Calculated properties

compound  symmetry  functional  remark  formation energy per atom [eV/atom]
KLiSe  Pnma  WC  doubtful: it includes the strain energy of another functional's geometry  -1.2
ordered GaAs₀.₅Sb₀.₅  Pmm2  LAK  doubtful: it includes the strain energy of another functional's geometry  -0.3
Lu₂Sc₂N₂O₃  Cm  OFR2  doubtful: it includes the strain energy of another functional's geometry  -2.7
Cd₃Be₂Se₂Te₃  R3m  PET-OMAD-S (machine-learned potential)  -  -0.4
AgInGeS₄  I4̄  PET-OMat-S (machine-learned potential)  -  -0.4
TiNH  F4̄3m  PBEsol  -  -1.0
ordered Mg₀.₇₅Zn₀.₂₅O  Pmm2  HSE06  doubtful: it includes the strain energy of another functional's geometry  -2.5
Ca₂AlBiO₆  R3  MS-PBEl  -  -2.2
ordered Cd₀.₄Zn₀.₆O  Cm  PBEsol  -  -1.3
Ba₂RuAgC  P4/mmm  r²SCAN  -  0.1
IrSiTe  P2₁/c  LDA  doubtful: it includes the strain energy of another functional's geometry  -0.5
Ag₂HfSe₃  Imm2  MACE-MPA-0 (machine-learned potential)  -  -0.6
Mg₂PbHgTe₄  P3m1  HSE06  -  -0.6
K₂TiTeO₆  Fm3̄m  LDA  doubtful: it includes the strain energy of another functional's geometry  -2.2
V₃AlC₂  P6₃/mmc  PBEsol  -  -0.6
HfZr2MoN4  P3m1  HSE06  -  -1.3
SrCaMgP₂  Cmc2₁  PBEsol  -  -1.1
Pb3SiGe4  Amm2  vdW-DF-cx  -  0.3
Ti₄GaSnN₂  P6̄m2  PBEsol  -  -1.3
TaNiP  P6̄m2  RPA@r²SCAN  -  -0.7
ordered In₁.₇₅Al₀.₂₅NP  P3m1  PET-OMat-S (machine-learned potential)  -  0.0
WVSe₃Te  P3m1  r²SCAN+rVV10  doubtful: it includes the strain energy of another functional's geometry  -0.6
Ag₂InBS₄  I4̄  GAM  -  -0.3
Rb₂TlSbO₄  Imm2  r²SCAN  -  -1.5